## YMn₂PN in Cmcm, No. 63, (100) surface plane, t_film = 3.6 Å
HSE results
remark: doubtful: it includes the strain energy of another functional's geometry
specific surface energy: 0.84 J m-2